| crystal | space group | theory | remark | NaS–LiS mixing energy (P-62m endmembers as reference) [meV/atom] |
|---|---|---|---|---|
| Li5NaS6 | Amm2, orthorhombic | HSE06 hybrid DFT | doubtful: it includes the strain energy of another functional's geometry | 21.21 |
| LiNa2S3 | Amm2, orthorhombic | PBE+D3(BJ) | doubtful: it includes the strain energy of another functional's geometry | 41.94 |